Computed values

## WTi3O8 (space group #71), neutral oxygen vacancy (V_{O}) (site 1 of 3), 36-atom host supercell
r²SCAN results
mean outward shift of the defect site's first shell of neighbours: 0.315 Å
largest shift of a host atom: 0.359 Å

## Cd2HgZnS4 (space group P1), neutral S vacancy (next to 1 Cd, 2 Hg and 1 Zn), 32-atom cell
r²SCAN results
mean outward shift of the defect site's first shell of neighbours: -0.176 Å
largest shift of a host atom: 0.753 Å

## Y5Sc3As8 (space group #166), neutral arsenic vacancy (V_{As}) (next to 3 Sc and 3 Y), 32-atom host supercell
r²SCAN results
mean outward shift of the defect site's first shell of neighbours: 0.069 Å
largest shift of a host atom: 0.095 Å

## La2Rh4CuSn3 (space group #115), neutral lanthanum vacancy (V_{La}), 30-atom host supercell
r²SCAN results
mean outward shift of the defect site's first shell of neighbours: -0.026 Å
largest shift of a host atom: 0.326 Å

## NbMoNi2Al4 (space group #115), neutral antisite molybdenum on the aluminum sublattice (Mo_{Al}) (next to 4 Al, 2 Mo, 2 Nb and 4 Ni), 32-atom host supercell
r²SCAN results
mean outward shift of the defect site's first shell of neighbours: 0.007 Å
largest shift of a host atom: 0.153 Å

## YRuZn2 (space group #139), neutral zinc vacancy (V_{Zn}), 32-atom host supercell
r²SCAN results
mean outward shift of the defect site's first shell of neighbours: 0.003 Å
largest shift of a host atom: 0.318 Å

## shandite Co3Sn2Se2, neutral antisite cobalt on the selenium sublattice (Co_{Se}), 28-atom host supercell
r²SCAN results
mean outward shift of the defect site's first shell of neighbours: -0.090 Å
largest shift of a host atom: 0.090 Å

## defect chalcopyrite CdAl2S4 (space group I-4), neutral Al vacancy (site 1 of 2), 35-atom cell
PBEsol results
mean outward shift of the defect site's first shell of neighbours: -0.517 Å
largest shift of a host atom: 0.793 Å

## Y5Ga3 (space group #12), neutral yttrium vacancy (V_{Y}) (site 3 of 4), 32-atom host supercell
r²SCAN results
mean outward shift of the defect site's first shell of neighbours: 0.143 Å
largest shift of a host atom: 0.276 Å

## SnIn2GeP4 (space group Fmm2), neutral P vacancy (site 1 of 2), 32-atom cell
r²SCAN results
mean outward shift of the defect site's first shell of neighbours: -0.236 Å
largest shift of a host atom: 0.537 Å

## NiCu3 (space group C2/m), neutral Cu vacancy (site 3 of 3), 32-atom cell
r²SCAN results
mean outward shift of the defect site's first shell of neighbours: -0.031 Å
largest shift of a host atom: 0.050 Å

## V7Zn (space group #166), neutral vanadium vacancy (Vac_{V}) (next to 7 V and 1 Zn), 32-atom host supercell
r²SCAN results
mean outward shift of the defect site's first shell of neighbours: -0.101 Å
largest shift of a host atom: 0.299 Å